Simulation summary

rhombohedral Al1 Cd1 Sb1 Se1 (space group R3m) | r2SCAN meta-GGA | lowest optical phonon frequency at Γ (imaginary shown as negative) 44.63 1/cm
HfW3Se7Te (space group P3m1) | r2SCAN+D3(BJ) | lowest optical phonon frequency at Γ (imaginary shown as negative) 13.74 1/cm